First-principles data

Ga2Al2PSb3 (Cm), (010) surface, 8.4 Å film | DFT-PBEsol | ionization potential (IP): 4.9 eV